{"compound": "ZnPt2In intermetallic", "space_group": "Pmm2, orthorhombic", "method": "HSE06", "frequency of the lowest Γ-point optical mode (negative values denote imaginary frequencies) [cm⁻¹]": 43.10}
{"compound": "YPdP", "space_group": "P63/mmc", "system": "+2% biaxial strain in the (0001) plane", "method": "r2SCAN", "frequency of the lowest Γ-point optical mode (negative values denote imaginary frequencies) [cm⁻¹]": 44.98}
{"compound": "In4HgSb4Se", "space_group": "R3m, rhombohedral", "system": "at the lattice parameters of HgIn4As4Se", "method": "PET-OMat-S (machine-learned potential)", "frequency of the lowest Γ-point optical mode (negative values denote imaginary frequencies) [cm⁻¹]": -25.34}
{"compound": "tantalum oxide (Ta2O5)", "space_group": "Cmmm, orthorhombic", "system": "sheared by +4.5% between the [001] and [100] axes", "method": "r2SCAN+D3(BJ)", "frequency of the lowest Γ-point optical mode (negative values denote imaginary frequencies) [cm⁻¹]": -32.06, "ε_∞ (isotropic average)": 4.890, "n_∞ (orientational average)": 2.211, "experiment": "unstrained Ta2O5 (phase not stated): electronic permittivity = 4.84 (refractive index squared), refractive index = 2.27 (at 488 nm)"}